Formula & Space group & System & Theory & Remark & Result \\
\hline
InAl3As4 & P-43m & Ta on In's site, an ordered alloy & HSE & - & zero-phonon transition energy for electron capture by the q = +1 defect 1.20 eV; Franck–Condon shift for electron capture at charge +1 0.13 eV; average phonon energy for electron capture in charge state +1 35 meV; lower limit of the Huang-Rhys parameter for electron capture at q = +1 3.6; classical barrier height E_b for radiationless electron capture at defect charge +1 2.26 eV; photoluminescence peak energy for radiative recombination of a conduction-band electron with the defect in charge state +1 1.07 eV \\
amorphous In-Zn oxide (In:Zn = 1:2) & - & In atom (bonded to 5 O; 2.73 Å from the defect) at interstitial H (charge +1; as a hydroxyl; nearest metals Zn at 2.3 Å, In at 2.7 Å, Zn at 2.8 Å, In at 2.9 Å and Zn at 3.0 Å) & HSE06 on r2SCAN geometries & such values missed their lab check, which had only other elements; a learned potential made the glass; includes a lasting rearrangement of the glass & ¹¹⁵In NQCC (C_Q) 160 MHz \\
unsupported (100) nanosheet comprising 6 cationic layers of orthorhombic Pca21-Hf0.5Zr0.5O2 & - & c-axis polar, Hf and Zr planes alternating, (1×2) cell, no adsorbates, 1 Mg substituted for Hf and 1 O vacancy in each 51 Å² cell, dopants in the cation layer just below the surface at the face of lower vacuum level before doping & r2SCAN+rVV10 & not checked against measurements & Mg dopant solution energy vs. rock-salt MgO taken in and monoclinic HfO2 expelled 0.992 eV per Mg; vacuum-level shift on doping at the face where the level was initially higher minus that at the face where it was initially lower -0.25 eV \\
the aqueous cleavage of the Si-O bond of Si(OSiH3)F2-OSiH3 (a cluster model of SiO2) by F⁻ & - & 2 further explicit waters, etchant at 1 mol/L, associative path & ωB97M-V/SMD//B3LYP-D4 & this method missed its lab check & electronic energy of the fourth transition state (Si–O bond breaking) with respect to the isolated reactants -60.1 kJ/mol; E_el(product complex) − E_el(separated reactants) -89.2 kJ/mol \\
F-covered RuAl(110) (1.0 F/nm² on the terrace) & - & etch step *RuF + *F → RuF2(g) (the Ru is an adatom, and takes F from the terrace), 1.00 nm² surface cell & rev-vdW-DF2//r2SCAN+rVV10 & not checked against measurements; its electronic state is in doubt; r2SCAN+rVV10's magnetism here may be an artefact & energy barrier 0.96 eV \\
OH-terminated α-cristobalite SiO2(101) with 4.9 OH nm⁻² as single silanols & - & reaction O-SiH3* + iPrOH → O-SiH2(OiPr)* + H2 (co-reactant's ligand exchange; following O-H* + SiH3(NiPr2) → O-SiH3* + HNiPr2; the grafted Si is bonded to one O of the surface), 1.63 nm² supercell & transition-state theory on r2SCAN+rVV10 & this method missed its lab check on barriers; a higher saddle may lie on the way & common logarithm of the reaction rate in s⁻¹ per open site under 1 Torr of reactant gas at 100 °C -5.0; common logarithm of the reaction rate in s⁻¹ per open site under 1 Torr of reactant gas at 200 °C -4.1; common logarithm of the reaction rate in s⁻¹ per open site under 1 Torr of reactant gas at 300 °C -3.5; common logarithm of the reaction rate in s⁻¹ per open site under 1 Torr of reactant gas at 400 °C -3.1; log10 of the rate constant (s⁻¹) for reaction from the adsorbed state at 100 °C -4.3; log10 of the rate constant (s⁻¹) for reaction from the adsorbed state at 200 °C -1.0 \\
H-terminated Ge(111) (one H per surface Ge atom) & - & etch step (*Ge)SiH(OH)2 + H2O(g) → *GeH + SiH(OH)3(g) (H2O breaking the last Si-Ge back bond), 1.25 nm² surface cell & HSE06-D3(BJ)//r2SCAN+rVV10 & its k-points omit Γ, so the gap may be too wide & slab LUMO energy vs. vacuum after reaction, with any gas-phase product removed -3.05 eV \\
clean (10-10) surface of wurtzite ZnO & - & N atom (in C6H18N3Sn; bonded to 2 C and Sn, and to Zn of the surface; one of 2 alike) of the adsorbed product of the step Sn(NMe2)4 → Sn(NMe2)3* + NMe2*, areal coverage of 0.75 per square nanometer & PBEsol ΔSCF on r2SCAN+rVV10 geometries & not checked against measurements; the product may have lower forms & ΔBE(N 1s) relative to N bound to 2 C and Sn in TDMASn vapor 0.59 eV \\
Si2N2O & Cmc21 & B on Si's site next to O on N's site, charge -1, spin 1/2, about C1 symmetry, nucleus: O with 2 Si at 1.60 to 1.64 Å, 2.92 Å from the atom with the most spin & HSE & this charge is never the stable one & p-orbital spin population in the atom's PAW sphere 0.036 electrons \\
gaseous NBr & - & name: nitrogen monobromide & binary-encounter-Bethe (BEB) theory on G0W0 levels//ωB97X-D3(BJ) & not checked against measurements & total electron-impact ionization cross section at 100 eV 5.44 Å²; total electron-impact ionization cross section at 200 eV 4.27 Å²; total electron-impact ionization cross section at 500 eV 2.48 Å²; total electron-impact ionization cross section at 1000 eV 1.49 Å² \\
polar Pca2_1 HfO2(001) slab between the Ti faces of two TiN(111) electrodes shorted together & - & 8 cation planes thick, rock-salt TiN strained to fit the film, abrupt single-domain model, polarization counted from cubic fluorite, with 1/2 O removed and 1/2 F added for each outermost cation at its top interface, at the bottom electrode & r2SCAN+rVV10 & this method missed its lab check; includes any change in the interface's bonding & ΔΦ_B for electrons (P away from electrode − P toward electrode) -0.19 eV; effective screening length -0.016 angstrom \\
V_Ga decorated with H near the a-HfO2/a-InGaZnO4 interface & - & z = 1.0 Å into amorphous InGaZnO4, with z = 0 at interface 1 & HSE & one site in one model; includes a wider rearrangement of the stack; an unsure charge correction; a broken-symmetry spin state; its depth differs with its charge; not checked against measurements & energy required to remove the H atom to a free neutral atom at fixed defect charge +1 5.27 eV \\